Calculated properties

Task: estimate the PET-OMAD-S (machine-learned potential) result for a neutral Pt interstitial in PtS in P42/mmc (under +1.5% of biaxial strain in the (001) plane, 32-atom cell, Pt-rich).
Answer: formation enthalpy 2.72 eV

Q: What does LDA give for a neutral In-site vacancy in ZrAg2In in Fm-3m, #225 (32-atom cell, chemical potentials of the pure elements) (remark: doubtful)?
A: The formation enthalpy is 1.87 eV.

Q: What does SCAN give for a neutral Cd vacancy (site 1 of 3) in CsLiCd3O4 in Cm (27-atom cell, from the pure elements) (remark: doubtful: it includes the strain energy of another functional's geometry)?
A: The formation enthalpy is 4.72 eV.

Task: estimate the PBEsol result for a neutral B interstitial in Sr5Cu2O8 in I4/mmm (45-atom cell, from the pure elements).
Answer: formation enthalpy -3.52 eV